DFT (r2SCAN) run on monoclinic magnesium zinc oxide (MgZn7O8) (Cm) finished: isotropic average of the static dielectric tensor = 8.3, average polar phonon energy = 72 meV, average phonon energy ⟨ħω⟩ = 41 meV